SiH2I* → SiHI* + H* on the Si-terminated NbSi2(10-12) surface by rev-vdW-DF2 (remark: further bonds break past the saddle) → Si-H separation at the saddle point for the dissociating bond 1.96 Å, modulus of the imaginary harmonic frequency of the transition structure on a rigid slab 451 cm-1, net Bader charge of the adsorbate at the transition state -0.63 e, ΔE_ZPE‡ for the forward reaction -0.06 eV